Simulation summary

Q: What does r²SCAN+rVV10 give for the etch step (*Ge)2Ge(OH)2 + H2O(g) + NH3(g) → (*Ge)Ge(OH)3 + *GeH + NH3(g) (H2O breaking the Ge-Ge back bond, with NH3 as the proton's relay; once the site has reacted with 1 H2O) on Ge(100)-(2×1), with one H on each dimer atom (1.28 nm² cell)?
A: The newly formed Ge–O bond distance in the product state is 1.79 Å and the newly formed Ge–H bond distance in the product state is 1.54 Å.